First-principles data

r²SCAN + spin-orbit coupling predicts that n-type carriers in Sn2Zn2As3N [C2] (remark: The undoped crystal's own electrons and holes change the coefficient by 10 μV/K or more up to 10¹⁸ per cm³ at 300 K, up to 10¹⁹ at 600 K and up to 10¹⁹ at 900 K, and the second set's often at heavier doping and lower temperature too. Those values hang on the gap, and on giving electrons and holes the same relaxation time. r2SCAN usually makes a gap too narrow. HSE06 gives these bands a gap of 0.27 eV) has a highest power factor over relaxation time (300 K) of 2.2 ×10¹⁰ W/(m K² s), a highest power factor over relaxation time (600 K) of 7.9 ×10¹⁰ W/(m K² s) and a highest power factor over relaxation time (900 K) of 16 ×10¹⁰ W/(m K² s).

r²SCAN + spin-orbit coupling predicts that hole transport in Hf3Lu4O12 [P-1] (remark: The holes are so heavy that they may hop rather than move in bands, which the calculation assumes) has a highest power factor over relaxation time (300 K) of 7.4 ×10¹⁰ W/(m K² s), a highest power factor over relaxation time (600 K) of 9.2 ×10¹⁰ W/(m K² s) and a highest power factor over relaxation time (900 K) of 9.4 ×10¹⁰ W/(m K² s).

HSE06 + spin-orbit coupling predicts that hole transport in YAgMo2O8 (silver yttrium double molybdate) [C2/m] has a highest power factor over relaxation time (300 K) of 12 ×10¹⁰ W/(m K² s), a highest power factor over relaxation time (600 K) of 18 ×10¹⁰ W/(m K² s) and a highest power factor over relaxation time (900 K) of 19 ×10¹⁰ W/(m K² s).

HSE06 + spin-orbit coupling predicts that n-type carriers in Sr2BaAsN [P4/mmm] has a highest power factor over relaxation time (with a coefficient of at least 100 microvolt per K, 300 K) of 3.4 ×10¹⁰ W/(m K² s).